Ag2InBS4 (I-4) by TPSSh → calculated band gap 1.87 eV
Sr<sub>6</sub>S<sub>5</sub> (C2/m, monoclinic) by PBEsol → softest optical mode frequency at q = 0 (negative if unstable) 85.77 cm^-1
Ba3Ca3Bi2SbH3 (R32) by B1WC → average volume per atom 28.0 Å³/atom
In2Ga2AlSb5 (I-4m2) by PBEsol (remark: without LO-TO splitting) → highest optical phonon frequency at Γ 315 cm^-1
KAgH<sub>2</sub> (C2/m, monoclinic) by PBEsol → calculated band gap 1.42 eV
TaNbSi2As2 (P4mm) by r²SCAN → average volume per atom 16.1 Å³/atom
SrMn2Sn2 (I4/mmm) by LDA → electronic DOS in a window of about ±0.2 eV centered on the Fermi energy 0.547 states/eV per atom, largest local spin magnetic moment μ<sub>spin</sub> 3.141 μB
ordered ReS1.25Se0.75 (Cm) by r²SCAN+D3(BJ)-ATM → formation enthalpy -0.42 eV per atom
Sn<sub>2</sub>SiGeSe<sub>8</sub> (P-1, triclinic) by r²SCAN+D3(BJ) → m<sub>e</sub>* 0.44 mₑ
SrNiGaGe<sub>2</sub> (I4mm, tetragonal) by r²SCAN → ρ<sub>0λ</sub> along c 16.41 10⁻¹⁶ Ω m²
TiMoSi<sub>2</sub>C<sub>4</sub> (P3m1, trigonal), pressurized to 4 GPa by HSE06 → calculated band gap 0.00 eV
ordered InTe<sub>0.5</sub>Se<sub>0.5</sub> (R3m, rhombohedral) by r²SCAN+D3(BJ) → m<sub>e</sub>* 0.10 mₑ
Ba2CoO3 (Immm) by HISS → net spin moment 0.17 μB per atom
HfIr (P4/mmm, tetragonal) by RPA@r²SCAN → formation enthalpy -0.91 eV per atom [measured: HfIr (phase not stated): formation enthalpy = -196.1 kJ/mol (crystal structure not reported)]
rutile GeO2 (P42/mnm), +4.5% shear strain between [001] and [110] by HSE06 → strain energy per atom 9.294 meV atom⁻¹, shearing stress 7.130 GPa
MnRhPtSn (F-43m, cubic) by r²SCAN → net spin moment 1.17 μB per atom
SrMo2SiGeC (P4mm) by HSE06 → calculated band gap 0.00 eV
CdMgSSe (R3m), +0.75% biaxial strain in the (0001) plane by PBEsol → average volume per atom 25.5 Å³/atom
Y<sub>2</sub>SbTe (C2/m, monoclinic) by MACE-MPA-0 (machine-learned potential) → average volume per atom 29.6 Å³/atom
CaAuGe (P-6m2, hexagonal) by LDA (VWN) → electronic DOS in a window of about ±0.2 eV centered on the Fermi energy 0.340 states/eV per atom, average Fermi velocity 6.842 10⁵ m/s
Ta3Cu (P4/mmm) by HSE06 (remark: without LO-TO splitting) → highest optical phonon frequency at Γ 177 cm^-1
Ga<sub>4</sub>AlN<sub>4</sub>Sb (R3m, rhombohedral) by BLYP → electronic DOS in a window of about ±0.2 eV centered on the Fermi energy 0.114 states/eV per atom
In<sub>2</sub>GaAlN<sub>4</sub> (I-4, tetragonal) by PBEsol → calculated band gap 0.95 eV
SnGeBi<sub>2</sub>Te<sub>5</sub> (R3m, rhombohedral), ε_[1-100] = +2.4%, uniaxial by HSE06 → calculated E<sub>g</sub>^dir 0.403 eV